First-principles data

clean Pt(111) vs. amorphous SiO₂ with 4.1 OH/nm², initial uptake of tricarbonyl(trimethylenemethane)ruthenium after the inhibitor butanethiol (100 Pa; a full layer wherever it stays), precursor at 10 Pa by transition-state theory on r²SCAN+rVV10 (no better than guessing on published processes) (remark: this method missed its lab check on sticking probabilities; first steps on ideal surfaces, not a film's selectivity; one patch of a glass that a learned potential made; the reference surface relaxed to a lower form; the slab has a lower form; this approach missed its lab check on selectivity; uptake on Pt(111) may be too low) => log10 of the uptake rate on Pt(111) over that on SiO2 (150 °C) -38.4